| Crystal | Symmetry | Case | Theory | Remark | Energy of substitution [eV] |
|---|---|---|---|---|---|
| ScRhNiZn | F-43m | Fe substitutional on Ni, 1 in 8 | PBEsol | - | 0.88 |
| Ba2Au | I41/amd | Zn substituting for Au, 1 in 8 | r2SCAN | - | 1.71 |
| TaP | I41md | Bi substitutional on P, 1 in 18 | r2SCAN | - | 4.57 |
| EuLaI4 | C2/c | Sr substituting for Eu, 1 in 4 | PET-OMat-S (machine-learned potential) | - | -0.19 |
| ordered Ba2.5Sr0.5Mg2 | P4/mmm | Sn substitutional on Mg (site 1 of 2), 1 in 16 | PET-OMAD-S (machine-learned potential) | - | -1.39 |
| ordered Mg0.2Zn0.8 | C2/m | Al substitutional on Zn (site 1 of 2), 1 in 24 | r2SCAN | doubtful | 0.00 |
| Ag2In2S3Te | C2 | P substitutional on S (site 2 of 2), 1 in 12 | PBEsol | - | 1.45 |
| In4AlP4As | Imm2 | Zn substituting for In (site 3 of 4), 1 in 12 | HSE06 | doubtful: it includes the strain energy of another functional's geometry | 1.05 |